Simulation summary

Compound, Symmetry, System, Functional, Result
TaWNbC3, No. 156, -, WC, density of states within about 0.2 eV of the Fermi level 0.406 states/eV per atom
Sc4AgGa2In, No. 166, P = 16 GPa, v2-sregTM, density of states within about 0.2 eV of the Fermi level 0.806 states/eV per atom
FeCoPb, No. 194, -, WC, density of states within about 0.2 eV of the Fermi level 1.080 states/eV per atom; spin polarisation near the Fermi level -62.95 %; largest spin moment on one atom 2.774 μB
Zr8V, No. 139, "(001) biaxial strain, ε∥ = +3%, ε⊥ = 0", DFT-PBEsol, "density of states within about 0.2 eV of the Fermi level 1.568 states/eV per atom; mean in-plane stress, positive in tension 5.757 GPa"